| compound | symmetry | case | method | remark | result | experiment |
|---|---|---|---|---|---|---|
| zinc-blende beryllium selenide | F-43m, cubic | - | rSCAN | - | calculated smallest direct gap 5.008 eV | smallest direct gap = 5.5 eV (zincblende, direct gap at zone centre) |
| PbZn4SSe4 | I-4m2 | - | DFT-LDA | - | hole mass (harmonic mean over directions) 0.779 m_e | - |
| rhombohedral Ga5P2As2Sb | R3m, rhombohedral | biaxially strained by +1% in the (10-10) plane, cell otherwise fixed | r2SCAN meta-GGA | - | energy relative to the unstrained cell 2.550 meV/atom; mean in-plane stress, positive in tension 1.709 GPa | - |
| rhombohedral CdMgO2 | R3m, rhombohedral | - | DFT-LDA | doubtful | mean electronic relative permittivity 4.693; long-wavelength refractive index (mean over directions) 2.166 | - |
| Ga2AlNP2 | Imm2 | at 2 GPa | AM05 | - | volume 16.6 Å³ per atom | - |
| RbRhSe2 | R-3m | - | DFT (PBEsol) | doubtful | static permittivity 14.8 | - |
| MnCoSi4 | P4/mmm | - | MACE-MPA-0 (machine-learned potential) | - | volume 12.8 Å³ per atom | - |
| Zr2Ag3 | I4/mmm | - | GAM | - | lowest optical phonon at the zone centre (negative if imaginary) 97.51 cm⁻¹ | - |
| trigonal Nb2TaN3 | P31m, trigonal | - | r2SCAN+SOC | - | energy of formation -0.90 eV per atom | - |
| tetragonal Zn3Zr4Ta | P4/mmm, tetragonal | - | HSE06 hybrid DFT | - | density of states within about 0.2 eV of the Fermi level 0.655 states/eV per atom | - |
| Cs3F2Br | P-3m1 | -4.5% biaxial strain in the (10-10) plane, other dimensions held | DFT (PBEsol) | - | calculated band gap 4.50 eV | - |
| orthorhombic NiCaC2 | Amm2, orthorhombic | - | HSE06 hybrid DFT | - | lowest optical phonon at the zone centre (negative if imaginary) 209.3 cm⁻¹ | - |